DFT results

* tetragonal Al3 Pt12 Ta1 (P4/mmm), neutral interstitial B atom, supercell of 32 atoms: DFT (PBEsol) density of states within about 0.4 eV of the Fermi level 0.329 states/eV per atom
* tetragonal In1 Mg2 Rh3 (P4/mmm): r2SCAN+SOC formation energy -0.52 eV/atom
* rhombohedral C4 Mo1 Ti2 Zr1(11-20) surface (R3m), 6.2 Å thin film: DFT (PBEsol) density of states within about 0.2 eV of the Fermi level 0.421 states/eV per atom
* monoclinic Ge5 S1 Se5 Sn1 (Pm), neutral Se vacancy defect (site 5 of 5), 24 atoms per supercell, pure elements as reference: HSE06 hybrid DFT (remark: doubtful: it includes the strain energy of another functional's geometry) formation energy 2.33 eV
* NaCl-type barium monoxide, Si substituting for O, 1 of 27 replaced: r2SCAN meta-GGA net spin moment of the cell 2 μB
* rhombohedral Pt4 Rh1 (R-3m): SCAN+rVV10 density of states within about 0.4 eV of the Fermi level 1.468 states/eV per atom
* monoclinic Ge1 O8 Ti1 Zr2 (C2/m): DFT-LDA computed widest gap near the Fermi level 1.414 eV, computed gap between filled and empty levels 1.414 eV
* Zr2Nb3TaGe4 (Pm): LAK (remark: doubtful: it includes the strain energy of another functional's geometry) formation energy -0.58 eV/atom
* monoclinic Pb3 S1 Se5 Sn2 (C2/m): optB88-vdW density of states within about 0.4 eV of the Fermi level 0.303 states/eV per atom
* tetragonal Ba2 O4 Ta1 (I4/mmm), neutral Ba vacancy defect, 35 atoms per supercell, pure elements as reference: DFT (PBEsol) formation energy 0.82 eV
* MgCd3Zn2O6 (R3), La substituting for Mg, 1 in 4: r2SCAN meta-GGA lattice constant a 5.917 Å, lattice constant c 16.98 Å, mean distance from the doped site to its 4 nearest neighbours 2.305 Å, change in volume per atom 2.611 %
* hexagonal Al5 Ni1 Sc3(10-10) surface (P-62m), 11.6 Å thin film: r2SCAN meta-GGA surface energy 1.60 J/m2
* RhNbO4 (I41md): PET-MAD-S 1.6 (machine-learned potential) volume 11.2 Å³/atom
* Sb1 Se3 Si1, neutral Se vacancy defect in a sheet, supercell of 30 atoms: DFT (PBEsol) ionization energy 5.17 eV
* monoclinic B3 Cd5 Cl1 O9 (Cm), neutral B vacancy defect (site 1 of 2), 36 atoms per supercell, pure elements as reference: MACE-MPA-0+D3(BJ) (machine-learned potential) formation energy 8.87 eV
* hexagonal Al1 C2 Mg1 V4(11-20) surface (P-6m2), 5.8 Å thin film: HSE06 hybrid DFT (remark: doubtful: it includes the strain energy of another functional's geometry) surface energy 2.66 J/m2